{"compound": "PtV2Te6", "space_group": "C2/m", "method": "r2SCAN+rVV10", "Pt 5d PDOS at EF (states/eV/Pt atom)": 0.10, "V 3d PDOS at EF (states/eV/V atom)": 0.58, "Te 5s PDOS at EF (states/eV/Te atom)": 0.003, "Te 5p PDOS at EF (states/eV/Te atom)": 0.14}
{"compound": "ZrWIr6", "space_group": "P-6m2", "method": "DFT-r2SCAN", "EFG Vzz (Zr) [×10²¹ V/m²]": -2.92, "asymmetry parameter of the electric field gradient at Zr": 0.00, "absolute value of the nuclear quadrupole coupling constant of zirconium [MHz]": 12.4, "highest pure quadrupole resonance frequency of zirconium [MHz]": 3.72, "EFG Vzz (W) [×10²¹ V/m²]": -5.64, "asymmetry parameter of the electric field gradient at W": 0.00}